r2SCAN gives substitutional Ge on the Si site at the Si-core vacancy-type Frank partial in SiC [P6_3mc] (4H polytype, Burgers vector 1/4[0001], line along ⟨11-20⟩, fault plane (0001), lowest core structure found, one defect per 12.3 Å of line) (remark: this method missed its lab check in Si) a binding energy to the dislocation (positive if they attract, Fermi level 0.57 eV above the valence band) of 0.41 eV and a binding energy to the dislocation (positive if they attract, Fermi level 1.74 eV above the valence band) of 0.41 eV. r2SCAN gives interstitial As at the Lomer edge dislocation in Si [Fd-3m] (Burgers vector 1/2⟨110⟩, line along ⟨110⟩, glide plane (001), core structure: 5/7 ring, one defect per 15.4 Å of line) (remark: this method missed its lab check; the crystal between the cell's cores is strongly sheared) a binding energy to the dislocation (positive if they attract, Fermi level 0.21 eV above the valence band) of 3.05 eV and a binding energy to the dislocation (positive if they attract, Fermi level 0.54 eV above the valence band) of 3.35 eV.